Computed values

* amorphous SiO2/HfO2 with an oxide layer of Na: r2SCAN (remark: a learned potential made the glass) added thickness 1.55 Å, per-cation energy referenced to the corresponding crystalline oxide -1.29 eV
* amorphous SiO2/HfO2 stack with an oxide layer whose cations are 50% aluminum and 50% niobium: r2SCAN (remark: a learned potential made the glass) added thickness 2.68 Å, per-cation energy referenced to the corresponding crystalline oxide 0.207 eV
* amorphous SiO2/HfO2 stack with an oxide layer whose cations are 50% aluminum and 50% molybdenum: r2SCAN (remark: a learned potential made the glass) added thickness 3.29 Å, per-cation energy referenced to the corresponding crystalline oxide 0.114 eV
* amorphous SiO2/HfO2 stack with an oxide layer whose cations are 75% tungsten and 25% tantalum: r2SCAN (remark: a learned potential made the glass) added thickness 4.13 Å, per-cation energy referenced to the corresponding crystalline oxide 0.168 eV